1. Ta5N6 (P63/mcm), H trapped at a vacancy of N: r²SCAN+rVV10 on rescaled r²SCAN geometries (remark: not checked against measurements; the real crystal is probably full of vacancies, unlike this ideal one) base-10 logarithm of the number of vacancies per host atom needed to bind half of the hydrogen atoms at 100 °C -17.6, base-10 logarithm of the number of vacancies per host atom needed to bind half of the hydrogen atoms at 400 °C -10.0, base-10 logarithm of the number of vacancies per host atom needed to bind half of the hydrogen atoms at 800 °C -6.5